First-principles data

When a silicon vacancy (V_Si) near the interface of SiO₂ with (001)-oriented Si₀.₇₅Ge₀.₂₅ coherently strained to silicon (depth in Si₀.₇₅Ge₀.₂₅ = 7.8 Å relative to interface 1, first-shell neighbours 1×Ge, 3×Si) is calculated with HSE06 (remark: one site in one model; this method missed its lab check; includes rebonding), the optical (vertical) defect level for charge -1 → -2, referenced to the valence band edge of Si₀.₇₅Ge₀.₂₅ is 1.03 eV, the structural relaxation energy after vertical charging, q = -1 to q = -2 is 0.31 eV, the optical (vertical) defect level for charge -2 → -1, referenced to the valence band edge of Si₀.₇₅Ge₀.₂₅ is 0.59 eV, the structural relaxation energy after vertical charging, q = -2 to q = -1 is 0.12 eV and the mass-weighted structural difference between the equilibrium geometries in charge states -1 and -2 is 4.3 amu^½ Å.